With r2SCAN, we obtain for an O atom (bonded to 3 In and 2 Zn; 2.85 Å from the defect) at interstitial H (charge -1; as H on metal; nearest metals In at 1.8 Å, In at 1.9 Å, Zn at 2.2 Å, Zn at 3.5 Å and In at 3.5 Å) in amorphous In-Zn oxide (In:Zn = 5:1) (remark: not checked against measurements; a learned potential made the glass; usually not the lowest form at this charge; without the cell's charged background, about 0.2 eV higher per unit of positive charge; with the core hole its sign may differ) an initial-state O 1s binding-energy shift (relative to its element's mean in the defect-free film) of 0.10 eV and an initial-state O 1s binding-energy shift (relative to the same atom without the defect) of -0.01 eV.
Calculations on a shorted capacitor of polar (Pca21) Hf0.5Zr0.5O2 (001) between Cu(111) electrodes (8 cation planes thick, ordered alloy, fcc Cu strained to fit the film, abrupt single-domain model, polarization counted from cubic fluorite, polarized from bottom to top, with one O moved from the film's outermost layer into the electrode at the bottom interface, one per 79 Å², neutral cell, planes counted from the interface that the polarization points away from) with r2SCAN+rVV10 (remark: not checked against measurements; the moved atom left the layer that it was put in) yield a defect-induced band shift relative to the Fermi level in cation plane 7 of 0.04 eV and a defect-induced band shift relative to the Fermi level in cation plane 8 of 0.02 eV.
Calculations on a bilayer of ZrSSe (S-Zr-Se from the bottom) on GaSe with its upper layer shifted 1/6 of the cell's long diagonal from AbbA AcB stacking (bottom-to-top lettering, capital letters mark anions, one common strained lattice for all layers, AbbA BaC registry at 1/3) with r2SCAN+rVV10 (remark: not checked against measurements) yield an energy relative to AbbA BaC stacking of 35.99 meV per unit cell, an interlayer spacing between the facing atomic planes of 3.502 Å and an electrostatic potential step (vacuum above minus below) of -161.7 mV.
Calculations on an In atom (bonded to 6 O; 3.85 Å from the defect) at an O vacancy holding one H (charge +1; as H on metal; the missing O was bonded to 4 In; nearest metals In at 2.2 Å, In at 2.3 Å, In at 2.3 Å, In at 2.6 Å and In at 3.9 Å) in amorphous In2O3 with HSE06 on r2SCAN geometries (remark: such values missed their lab check, which had only other elements; a learned potential made the glass) yield a quadrupole coupling C_Q of ¹¹⁵In of 185 MHz.
With ωB97M-V/SMD//B3LYP-D4, we obtain for the cleavage of the Si–N bond in the silicon nitride model cluster Si(NH2)(OH)2-NH2 by aqueous HF2⁻ in the presence of NH4⁺ (3 extra explicit H2O, [preassociated etchant] = 1 M, associative mechanism) (remark: this method missed its lab check; ωB97M-V's Si-N barriers are far below those from measured etch rates) a Gibbs energy barrier at 25 °C (largest rise from the reactants or any minimum reached first) of 24.6 kJ/mol and a log10 of the Eyring rate per bond in s⁻¹ (25 °C, 1 mol/L of preassociated etchant) of 8.5.
With one-shot HSE06 on r2SCAN+rVV10 orbitals and geometries, we obtain for a free-standing (001) slab of polar orthorhombic (Pca21) Hf0.5Zr0.5O2 with 6 cation layers (polar axis c, Hf and Zr in alternate planes, with 2 × (O replaced by NH) on each face per 26 Å² cell, faces named by its polarization as cut) (remark: not checked against measurements; the film left that phase as it relaxed, and what it became depends on the search; sensitive to the arrangement of H; the k-mesh can miss a band edge) an electron affinity (polarization's positive face) of 1.09 eV and an electron affinity (polarization's negative face) of 1.09 eV.
With RPBE//r2SCAN+rVV10, we obtain for the removal of one surface atom as GeO(g) on H-passivated Ge(111), one H per top Ge, with 7.2 nm⁻² O added by adsorption (1.25 nm² supercell) (remark: not checked against measurements; an upper bound) a removal energy (at the easiest site found, with any ligands taken from the surface) of 2.86 eV.
With HSE06, we obtain for Y-site Be in rhombohedral YOF (R-3m, No. 166) (remark: the host's gap may be too narrow; not checked against measurements) a transition level above valence band (+1/-1) of 1.61 eV and a transition level below conduction band (+1/-1) of 5.03 eV.
Calculations on La,W-codoped polar orthorhombic ZrO2 (Pca2₁) with 6.25% La and 3.12% W on the cation sites (0 GPa, one Zr29La2WO64 quasirandom supercell, spatially uniform +P to −P switching, cross-plane oxygen motion through Pbcm) with PBEsol (remark: not checked against measurements) yield a switching barrier of 126.1 meV per formula unit, an energy of the reversed state relative to the start, with the dopants left in place of 2.2 meV per formula unit and a spontaneous polarization (half the charge switched along c) of 67.2 μC/cm².
With rev-vdW-DF2, we obtain for the band of the bend of OH bonded to two Hf (the highest in wavenumber of 3 such; one mode per cell) at the reacting site after the step O-H* + Si2Cl6 → O-Si(SiCl3)Cl2* + HCl (SiCl3 = trichlorosilyl) on hydroxyl-terminated monoclinic HfO2(-111) with 2.3 terminal and 2.3 bridged OH per nm² (1.3 nm² surface cell) (remark: such values missed their lab check in r2SCAN+rVV10; the product may have lower forms) a harmonic wavenumber of 1033 cm-1.
Calculations on Sb migration by the vacancy mechanism in ZrC (Fm-3m) (on C's site, paired with a vacancy of C, rich limits set by the pure elements or spontaneous vacancies, ignoring other compounds) with optB86b-vdW on r2SCAN geometries (remark: the same calculation in r2SCAN missed its lab check; diffusion in real samples may be far faster) yield an activation energy of diffusion with equilibrium vacancies (Zr-rich) of 3.26 eV and an activation energy of diffusion with equilibrium vacancies (C-rich) of 4.45 eV.
With r2SCAN, we obtain for an O vacancy near the interface in HfO2/SiO2/Si(110) (0.9 Å into the amorphous HfO2 from interface 2, the first interface of SiO2 with HfO2, total charge +1, reaction: H in the O vacancy → the vacancy + H on a nearby anion) (remark: one path at one site in one model; the products have a lower arrangement; not checked against measurements) a reverse barrier of 1.29 eV and a reaction energy (final less initial state) of 1.88 eV.
Calculations on an O atom (bonded to 4 Zn; 3.59 Å from the defect) at an O vacancy (charge 0; the missing O was bonded to 1 Ga and 3 Zn; nearest metals Zn at 1.2 Å, Ga at 1.9 Å, Zn at 2.3 Å, Zn at 2.6 Å and Zn at 3.6 Å) in amorphous indium gallium zinc oxide with an atomic ratio of In:Ga:Zn = 2:1:2 with HSE06 on r2SCAN geometries (remark: such values missed their lab check; a learned potential made the glass) yield a quadrupole coupling C_Q of ¹⁷O of -1.87 MHz.
Calculations on a single Ni adatom at a square-microfacet (A-type) step on the Os(0001) surface with transition-state theory on RPBE with r2SCAN+rVV10's prefactor (remark: the same calculation in r2SCAN+rVV10 missed its lab check on barriers) yield a rate per path of descending the step by a hop (25 °C) of 92000 s⁻¹, a rate per path of descending the step by a hop (100 °C) of 3.1e+06 s⁻¹, a rate per path of descending the step by a hop (250 °C) of 1.7e+08 s⁻¹ and a rate per path of descending the step by a hop (400 °C) of 1.6e+09 s⁻¹.
Calculations on Si/Ti-terminated Ti5Si3(0001) with adsorbed SiI3N(CH3)2 with r2SCAN+rVV10//rev-vdW-DF2 (remark: the same calculation in rev-vdW-DF2 missed its lab check; run without spin, with rev-vdW-DF2's change with spin added; the program warned about an electronic state) yield an adsorption energy (negative if bound) of -2.03 eV and a formation energy (against CH4(g), NH3(g), SiH4(g), HI(g) and H2(g)) of -2.56 eV.
Calculations on Si-site Hg in beta-Si3N4 (P6_3/m, No. 176) (charge 0, spin 1, about Cs symmetry, nucleus: Si with 4 N at 1.71 to 1.74 Å, 4.19 Å from the atom with the most spin, mean of 2 alike) with PBEsol on HSE06 geometries (remark: the isotropic part lacks core polarization) yield an isotropic ²⁹Si hyperfine coupling a of 6.90 MHz and an axial ²⁹Si hyperfine coupling b (A∥ = a + 2b) of -0.29 MHz.